Computed values

r2SCAN meta-GGA predicts that V4CrRu in Cmmm has an elastic constant C44 of 93.0 GPa, an elastic constant C55 of 152 GPa and an elastic constant C66 of 94.6 GPa.
r2SCAN+U predicts that MnOF2 in P21/c has an elastic constant C11 of 84.9 GPa, an elastic constant C12 of 24.6 GPa, an elastic constant C13 of 23.4 GPa, an elastic constant C22 of 35.4 GPa, an elastic constant C23 of 30.2 GPa and an elastic constant C33 of 75.5 GPa.
r2SCAN meta-GGA gives YbB4 in P4/mbm an elastic constant C11 of 426 GPa, an elastic constant C12 of 73.7 GPa, an elastic constant C13 of 15.1 GPa, an elastic constant C33 of 417 GPa, an elastic constant C44 of 99.3 GPa and an elastic constant C66 of 127 GPa.
r2SCAN meta-GGA gives YMg11Au in C2/m an elastic constant C44 of 43.5 GPa, an elastic constant C55 of 33.4 GPa, an elastic constant C66 of 28.8 GPa, an elastic constant C15 of 0.5 GPa, an elastic constant C25 of -5.1 GPa and an elastic constant C35 of -0.4 GPa.
r2SCAN+rVV10 predicts that Sr3Ga2As4 in C2/c has an elastic constant C44 of 25.6 GPa, an elastic constant C55 of 26.2 GPa, an elastic constant C66 of 31.5 GPa, an elastic constant C15 of 3.0 GPa, an elastic constant C25 of 1.6 GPa and an elastic constant C35 of -11.1 GPa.
r2SCAN+rVV10 gives AgS2O6F2 in P-1 an elastic constant C11 of 57.9 GPa, an elastic constant C12 of 9.4 GPa, an elastic constant C13 of 13.7 GPa, an elastic constant C22 of 30.7 GPa, an elastic constant C23 of 12.7 GPa and an elastic constant C33 of 28.6 GPa.
r2SCAN+rVV10 gives Ba3SiO in Pnma an elastic constant C11 of 67.4 GPa, an elastic constant C12 of 24.3 GPa, an elastic constant C13 of 30.7 GPa, an elastic constant C22 of 74.6 GPa, an elastic constant C23 of 29.6 GPa and an elastic constant C33 of 74.1 GPa.
r2SCAN+rVV10 gives C8H8N2O2S4Zn in P-1 an elastic constant C45 of 1.1 GPa, an elastic constant C46 of 1.6 GPa and an elastic constant C56 of 1.2 GPa.
r2SCAN+rVV10 gives ZrGe2F8 in C2/m (remark: elastically unstable) an elastic constant C44 of 1.2 GPa, an elastic constant C55 of 12.6 GPa, an elastic constant C66 of 2.5 GPa, an elastic constant C15 of 0.7 GPa, an elastic constant C25 of 5.2 GPa and an elastic constant C35 of 0.8 GPa.
r2SCAN meta-GGA predicts that CrAl4 in I4/m has an elastic constant C11 of 136 GPa, an elastic constant C12 of 88.0 GPa, an elastic constant C13 of 58.2 GPa, an elastic constant C33 of 151 GPa, an elastic constant C44 of 61.8 GPa and an elastic constant C66 of 72.4 GPa.
r2SCAN meta-GGA gives RhAuIn2 in P4/mmm an elastic constant C11 of 150 GPa, an elastic constant C12 of 118 GPa, an elastic constant C13 of 119 GPa, an elastic constant C33 of 134 GPa, an elastic constant C44 of 21.4 GPa and an elastic constant C66 of 39.2 GPa.
r2SCAN meta-GGA gives KLiN2H4S2O6 in P21 an elastic constant C11 of 38.5 GPa, an elastic constant C12 of 16.8 GPa, an elastic constant C13 of 14.8 GPa, an elastic constant C22 of 46.6 GPa, an elastic constant C23 of 18.6 GPa and an elastic constant C33 of 38.6 GPa.
r2SCAN meta-GGA predicts that Ba2Cd(BO3)2 in C2/m has an elastic constant C46 of 6.5 GPa.
r2SCAN+rVV10 predicts that C12H10Dy2O16 in P-1 has an elastic constant C24 of 32.1 GPa, an elastic constant C25 of -1.4 GPa, an elastic constant C26 of 20.9 GPa, an elastic constant C34 of -8.0 GPa, an elastic constant C35 of -17.8 GPa and an elastic constant C36 of 7.7 GPa.
r2SCAN meta-GGA gives BaSr2(BO3)2 in C2/m an elastic constant C44 of 18.6 GPa, an elastic constant C55 of 49.0 GPa, an elastic constant C66 of 24.2 GPa, an elastic constant C15 of 38.1 GPa, an elastic constant C25 of 5.9 GPa and an elastic constant C35 of 6.0 GPa.
r2SCAN meta-GGA gives ScRuAl in I4mm an elastic constant C11 of 261 GPa, an elastic constant C12 of 83.3 GPa, an elastic constant C13 of 94.8 GPa, an elastic constant C33 of 172 GPa, an elastic constant C44 of 87.1 GPa and an elastic constant C66 of 93.1 GPa.